First-principles data

Pt4Al3Ga in Im-3m by PBEsol => formation energy per atom -0.8 eV atom⁻¹
ZrSe2I2 in C2/m by optB88-vdW (remark: doubtful: it includes the strain energy of another functional's geometry) => formation energy per atom -1.1 eV atom⁻¹
AuBGeO4 in I-4 by r2SCAN => formation energy per atom -1.5 eV atom⁻¹
BaSe2O6 in R3 by rVV10 => formation energy per atom -1.1 eV atom⁻¹
AlGa2NAs2 in I-4m2 by PBEsol => formation energy per atom -0.2 eV atom⁻¹
intermetallic Zr4Cd in I4/mmm by r2SCAN => formation energy per atom -0.1 eV atom⁻¹
Hf2PtSe6 in P-3m1 by SCAN (remark: doubtful: it includes the strain energy of another functional's geometry) => formation energy per atom -1.2 eV atom⁻¹
Hf2WN3 in I4/mmm by OFR2 => formation energy per atom -1.3 eV atom⁻¹